Calculated properties

Formula  System  Functional  Remark  Solute segregation energy, referenced to a substitutional site in bulk W (negative values favour segregation) [eV]
Ti at the Σ9 (221)[1-10] symmetric tilt grain boundary in bcc W  substituting on the most compressed W site, one solute atom per 0.90 nm²  DFT-r2SCAN  this method missed its lab check  0.20